Within a mean-field microkinetic model on optB88-vdW//rev-vdW-DF2 (worse than guessing on published processes), Pt(CH<sub>3</sub>)<sub>2</sub>(CO)<sub>2</sub> + O<sub>2</sub> + CH<sub>3</sub>OH thermal ALD of Pt on an Pt(111) substrate, reactants dosed in the order listed (doses: 10 Pa for 2 s then 100 Pa for 10 s then 100 Pa for 10 s, with 5 s purges) (remark: this model missed its lab check; the model has no sink for the precursor's carbon, so any that stays limits growth; saturation is unsure, as dense layers rebuild the surface; self-limited growth, with solid C favoured) is found to have a net Pt growth per cycle (100 °C) of 3.8 atoms/nm² and a net Pt growth per cycle (200 °C) of 7.5 atoms/nm².